DFT results

## SiTe2 in P63/mmc
HSE06 results
remark: doubtful: it includes the strain energy of another functional's geometry
energy relative to the 1T phase: 272.8 meV atom⁻¹